Crystal & Space group & Method & G-modulus [GPa] & E [GPa] \\
\hline
tetragonal Ir₄CaLiGe₄ & No. 123 & r2SCAN & 49 & 131 \\
orthorhombic Zn₃Y₂Si & No. 26 & r2SCAN & 59 & 143 \\
Sr8Fe3N8 & C2/m & r2SCAN & 36 & 92 \\
Mg2Co3Si & P63/mmc & r2SCAN & 81 & 201 \\
monoclinic Ga₃SiCN₃ & No. 6 & r2SCAN+rVV10 & 132 & 328 \\
CdGaSbTe & R3m & PBEsol & 21 & 55 \\
CoZr31N32 & Pm-3m & r2SCAN & 157 & 392 \\
monoclinic RuZnO₄ & No. 14 & r2SCAN & 71 & 184 \\
monoclinic AlBa₂Te₄ & No. 11 & r2SCAN+rVV10 & 16 & 40 \\
trigonal Nb₆NaTe₈ & No. 147 & r2SCAN+rVV10 & 45 & 111 \\
trigonal InSiS₃ & No. 162 & r2SCAN & 15 & 37 \\
Ta4C3 & R3m & r2SCAN & 174 & 436 \\
rhombohedral Co₁₂YB₆ & No. 166 & r2SCAN & 118 & 298 \\
rhombohedral HfCaAs₂ & No. 166 & r2SCAN & 55 & 134 \\
orthorhombic Ag₃CaBa & No. 63 & r2SCAN+rVV10 & 16 & 43 \\
tetragonal Cd₂PdMg₂ & No. 139 & r2SCAN & 25 & 67 \\